1. usovite (Ba2CaMgAl2F14), (310) facet, 3 F termination above 2 F, from the bulk band edges: HSE06 E_vac − E_VBM 10.33 eV
2. BiCr3(BO3)4 [R32], (11-23) surface, ending in O (out of BO) over half a plane of B, Bi, half a plane of O, O, O (out of 3 O), half a plane of Cr, BO, 2 O, half a plane of O and Cr, from the bulk band edges: HSE06 E_vac − E_VBM 6.52 eV
3. Ba2BiTaO6 [C2/m], (001) surface, ending in half a plane of Bi over O, from the bulk band edges: r2SCAN E_vac − E_VBM 3.32 eV
4. Ca5MnO6 [C2/m], (101) surface, ending in Ca5MnO6 over Ca5MnO6, from the bulk band edges: HSE06 E_vac − E_VBM 4.16 eV
5. (100) rock-salt MgSe surface [Fm-3m], MgSe termination above MgSe, from the bulk band edges: r2SCAN E_vac − E_VBM 5.43 eV
6. (20-1) Sr2Sb2O2S3 surface [C2/m], S termination above Sb, from the bulk band edges: r2SCAN E_vac − E_VBM 4.52 eV
7. (10-11) double perovskite La2MgGeO6 surface, a half-occupied layer of Mg termination above O, from the bulk band edges: HSE06 E_vac − E_VBM 4.81 eV
8. (001) Al2SeO6 surface [Pnnm], a half-occupied layer of SeO2 termination above 2 O, from the bulk band edges: HSE06 E_vac − E_VBM 9.39 eV
9. (01-12) Zr2Ru3Sb2 surface [R3m], a half-occupied layer of Ru termination above 2 Zr, from the bulk band edges: HSE06 E_vac − E_VBM 3.45 eV
10. (101) Bi2O2Te surface [I4/mmm], Bi termination above O, from the bulk band edges: r2SCAN E_vac − E_VBM 3.81 eV
11. spurrite (Ca5Si2O8(CO3)), (100) facet, a half-occupied layer of Ca termination above O, O, C, 2 O, O, Ca, Si, Ca, 2 O, 2 O, Ca, Si, Ca, O, 2 O, C, O, O, 2 Ca and O, from the bulk band edges: HSE06 E_vac − E_VBM 4.95 eV
12. (010) Ti(CO3)2 surface [P2_1/c], O termination above Ti, from the bulk band edges: r2SCAN E_vac − E_VBM 9.64 eV
13. (001) Ba4Sn3O10 surface [I4/mmm], O termination above Ba, from the bulk band edges: HSE06 E_vac − E_VBM 4.80 eV
14. SnV4S8 [F-43m], (100) surface, ending in 2 S over 2 S and 2 V, from the bulk band edges: r2SCAN E_vac − E_VBM 5.42 eV
15. TbRhO3 [Pnma], (001) surface, ending in 2 O over O, from the bulk band edges: HSE06 (remark: 4f levels left out) E_vac − E_VBM 5.84 eV
16. (111) α-NaNH2 surface, H termination above H and N, from the bulk band edges: r2SCAN E_vac − E_VBM 4.40 eV